Task: estimate the BEEF-vdW result for Ti3Fe2In [P4/mmm].
Answer: computed electronic band gap 0.0 eV

Q: What does BEEF-vdW give for neutral Pd on the Ni site (site 2 of 4) in CoPd$_{2}$Ni$_{9}$ intermetallic [P4/mmm, tetragonal] (48-site supercell)?
A: The electronic density of states near the Fermi level (within about 0.4 eV) is 1.394 states/eV per atom, the DOS spin polarization near E$_{F}$ is -68.50 %, the total spin magnetic moment of the cell is 32.29 μ_B and the maximum atom-resolved spin moment is 1.818 μ_B.